Formula, Symmetry, Case, Theory, Result
ordered Ga0.5Al0.5Sb, I-42d, -, PET-OMAD-S (machine-learned potential), formation enthalpy -0.1 eV per atom
rock-salt calcium sulfide, Fm-3m, "ε = +2% along [001], all other strain components zero", WC, direction-averaged hole mass mh (harmonic mean) 0.479 m_e